Calculated properties

Hf₂Zr₆Co₃Au (C222)
functional: r²SCAN
d ln μ/d ln V of the magnetic moment μ: 9.26
B: 102 GPa